In-Ga-Zn oxide (amorphous, 3:1:1 metal atomic ratio), O atom (bonded to 1 In, 1 Ga and 1 Zn; 2.92 Å from the defect) at an O vacancy holding one H (charge +1; as H on metal; the missing O was bonded to 1 In and 3 Zn; nearest metals Zn at 2.0 Å, Zn at 2.1 Å, Zn at 2.4 Å, In at 2.5 Å and In at 3.0 Å) by r²SCAN (remark: such values missed their lab check; a learned potential made the glass) => ¹⁷O quadrupole coupling C_Q (eQV_zz/h) 4.61 MHz, EFG tensor asymmetry 0.42
a-InGaZnO4 at a low density of 5.24 g/cm³, O atom (bonded to 1 In, 1 Ga and 1 Zn; 2.41 Å from the defect) at an O vacancy holding one H (charge -1; as H on metal; the missing O was bonded to 1 In and 2 Zn; nearest metals In at 1.7 Å, Zn at 1.8 Å, Zn at 1.9 Å, Zn at 2.5 Å and Zn at 3.2 Å) by LAK on r²SCAN geometries (remark: such values missed their lab check; a learned potential made the glass; metals trap two of the electrons, and in HSE06 such forms are almost never as stable as charge +1) => ¹⁷O quadrupole coupling C_Q (eQV_zz/h) 4.66 MHz
amorphous In-Ga-Zn oxide (In:Ga:Zn = 2:2:1), O atom (bonded to 4 In; 2.64 Å from the defect) at interstitial H (charge +1; as a hydroxyl; nearest metals In at 2.3 Å, In at 2.6 Å, In at 2.7 Å, In at 2.7 Å and Ga at 3.0 Å) by LAK on r²SCAN geometries (remark: such values missed their lab check; a learned potential made the glass; includes a lasting rearrangement of the glass) => ¹⁷O quadrupole coupling C_Q (eQV_zz/h) -1.11 MHz
In-Ga-Zn oxide (amorphous, 1:1:2 metal atomic ratio), O atom (bonded to 1 In and 2 Ga at 1.87 to 2.03 Å), defect-free, quenched sample 4 by LAK on r²SCAN geometries (remark: such values missed their lab check; a learned potential made the glass) => ¹⁷O quadrupole coupling C_Q (eQV_zz/h) 5.09 MHz
amorphous InZnO_x (In/Zn = 1/1), O atom (bonded to 4 Zn; 3.84 Å from the defect) at interstitial H (charge +1; as a hydroxyl; nearest metals Zn at 2.5 Å, Zn at 2.6 Å, Zn at 2.6 Å, Zn at 2.7 Å and Zn at 2.7 Å) by r²SCAN (remark: such values missed their lab check; a learned potential made the glass; the structure isn't a minimum in HSE06; includes a lasting rearrangement of the glass) => ¹⁷O quadrupole coupling C_Q (eQV_zz/h) 0.93 MHz, EFG tensor asymmetry 0.51
In-Ga-Zn oxide (amorphous, 1:3:2 metal atomic ratio), O atom (bonded to 3 In and 1 Zn; 3.94 Å from the defect) at interstitial H (charge -1; as a hydroxyl; nearest metals Zn at 2.4 Å, Zn at 2.5 Å, Zn at 2.8 Å, In at 2.9 Å and Ga at 2.9 Å) by LAK on r²SCAN geometries (remark: such values missed their lab check; a learned potential made the glass; metals trap two of the electrons, and in HSE06 such forms are almost never as stable as charge +1) => ¹⁷O quadrupole coupling C_Q (eQV_zz/h) 2.82 MHz
amorphous Ga-Zn oxide (Ga:Zn = 1:5), O atom (bonded to 3 Zn; 3.45 Å from the defect) at an O vacancy holding two H (charge +2; as one H on metal and a hydroxyl; the missing O was bonded to 4 Zn; nearest metals Zn at 2.1 Å, Zn at 2.2 Å, Zn at 2.3 Å, Zn at 2.8 Å and Zn at 3.7 Å) by HSE06 on r²SCAN geometries (remark: such values missed their lab check; a learned potential made the glass) => ¹⁷O quadrupole coupling C_Q (eQV_zz/h) 3.29 MHz
In-Ga-Zn oxide (amorphous, 2:1:2 metal atomic ratio), O atom (bonded to 1 In and 3 Zn; 3.34 Å from the defect) at an O vacancy holding one H (charge +1; as H on metal; the missing O was bonded to 2 In and 2 Zn; nearest metals Zn at 1.8 Å, Zn at 1.9 Å, In at 2.2 Å, In at 2.6 Å and Ga at 3.4 Å) by r²SCAN (remark: such values missed their lab check; a learned potential made the glass; the sign means little, as η is near 1) => ¹⁷O quadrupole coupling C_Q (eQV_zz/h) -1.92 MHz, EFG tensor asymmetry 0.96